DFT results

r2SCAN meta-GGA predicts that hexagonal CuDySi in P63/mmc (remark: 4f levels left out) has a calculated energy gap of 0.0 eV.